Simulation summary

TiN(100) (clean surface), bis(cyclopentadienyl)dihydridomolybdenum adsorbed on a full inhibitor layer of bis(dimethylamino)dimethylsilane (bound by SiMe2(NMe2)2 → SiC4H12N* + C2H6N*; 1.1 per nm²), less one molecule per cell,, surface cell area 1.78 nm²
functional: r2SCAN+rVV10
remark: not checked against measurements
adsorption energy for molecular (undissociated) adsorption, negative if favourable: -2.07 eV

a-Ta2O5 slab with 4.7 surface OH per nm², H2O adsorbed on a full inhibitor layer of trimethoxy(propyl)silane (bound by Si(nPr)(OMe)3 + H* → SiC5H13O2* + CH4O; 1.6 per nm²), surface cell area 1.27 nm²
functional: rev-vdW-DF2//r2SCAN+rVV10
remark: r2SCAN+rVV10 missed its lab check on layers' densities and losses; one patch of a glass that a learned potential made; the slab has a lower form
adsorption energy for molecular (undissociated) adsorption, negative if favourable: -0.50 eV

a-SiO2 slab with 4.1 surface OH per nm², (benzene)(1,3-cyclohexadiene)ruthenium adsorbed on a full inhibitor layer of bis(dimethylamino)dimethylsilane (bound by SiMe2(NMe2)2 + H* → SiC4H12N* + C2H7N; 2.1 per nm²), surface cell area 1.45 nm²
functional: HSE06-D3(BJ)//r2SCAN+rVV10
remark: not checked against measurements; one patch of a glass that a learned potential made; the slab has a lower form
adsorption energy for molecular (undissociated) adsorption, negative if favourable: -0.79 eV

amorphous TiO2 with 4.1 OH per nm², bis(ethylcyclopentadienyl)ruthenium adsorbed on a full inhibitor layer of trimethoxy(propyl)silane (bound by Si(nPr)(OMe)3 + H* → SiC5H13O2* + CH4O; 2.0 per nm²), less one molecule per cell,, 1.46 nm² cell
functional: r2SCAN+rVV10
remark: not checked against measurements; one patch of a glass that a learned potential made
adsorption energy for molecular (undissociated) adsorption, negative if favourable: -0.94 eV

hydroxylated m-ZrO2(-111) with 4.5 bridging OH/nm², bis(dimethylamino)dimethylsilane adsorbed, surface cell area 1.33 nm²
functional: HSE06-D3(BJ)//r2SCAN+rVV10
remark: not checked against measurements; includes a rearrangement of the surface
adsorption energy for molecular (undissociated) adsorption, negative if favourable: -1.77 eV

bare tungsten(110), HfCl4 adsorbed on a full inhibitor layer of 1,3-diisopropylimidazol-2-ylidene (bound by IiPr → C9H15N2* + ½ H2; 1.3 per nm²), less one molecule per cell,, surface cell area 1.48 nm²
functional: optB88-vdW//r2SCAN+rVV10
remark: not checked against measurements
adsorption energy for molecular (undissociated) adsorption, negative if favourable: -2.94 eV

bare Ru(0001), RuO4 adsorbed on a full inhibitor layer of acetylacetone (enol) (bound by Hacac → C5H7O2* + ½ H2; 2.5 per nm²), less one molecule per cell,, 1.57 nm² cell
functional: r2SCAN+rVV10
remark: not checked against measurements
adsorption energy for molecular (undissociated) adsorption, negative if favourable: -4.53 eV

a-Si3N4 surface bearing 4.3 NH2 groups and 4.3 NH groups per nm², MoCl5 adsorbed on a full inhibitor layer of pinacolborane (bound by HBpin + H* → BC6H12O2* + H2; 1.7 per nm²), less one molecule per cell,, surface cell area 1.16 nm²
functional: r2SCAN+rVV10
remark: not checked against measurements; one patch of a glass that a learned potential made; the slab has a lower form
adsorption energy for molecular (undissociated) adsorption, negative if favourable: -1.63 eV

a-HfO2 slab with 6.7 surface OH per nm², (cyclopentadienyl)tris(dimethylamido)hafnium adsorbed on a full inhibitor layer of butylphosphonic acid (bound by BuPO3H2 + OH* → PC4H10O3* + H2O; 3.3 per nm²), surface cell area 1.19 nm²
functional: optB88-vdW//r2SCAN+rVV10
remark: not checked against measurements; one patch of a glass that a learned potential made
adsorption energy for molecular (undissociated) adsorption, negative if favourable: -1.14 eV

bare Mo(110), tricarbonyl(cycloheptatriene)molybdenum adsorbed on a full inhibitor layer of aniline (bound by aniline → C6H6N* + ½ H2; 2.6 per nm²), less one molecule per cell,, 1.54 nm² cell
functional: rev-vdW-DF2//r2SCAN+rVV10
remark: not checked against measurements; the adsorbed molecule has taken so much charge that it has all but reacted
adsorption energy for molecular (undissociated) adsorption, negative if favourable: -4.71 eV

bare Cu(111), (cyclopentadienyl)tris(dimethylamido)hafnium adsorbed on a full inhibitor layer of 1,3-dimethylimidazol-2-ylidene (bound by IMe → C5H7N2* + ½ H2; 3.4 per nm²), 1.48 nm² cell
functional: optB88-vdW//r2SCAN+rVV10
remark: not checked against measurements
adsorption energy for molecular (undissociated) adsorption, negative if favourable: -1.02 eV

model of the native oxide film on cobalt, wurtzite CoO(0001) with bridging OH at a surface density of 5.7 nm⁻², H2 adsorbed on a full inhibitor layer of acetic acid (bound by AcOH + OH* → C2H3O2* + H2O; 5.7 per nm²), surface cell area 1.40 nm²
functional: optB88-vdW//r2SCAN+rVV10
remark: r2SCAN+rVV10 missed its lab check on layers' densities and losses; this method nearly closes the oxide's gap
adsorption energy for molecular (undissociated) adsorption, negative if favourable: -0.11 eV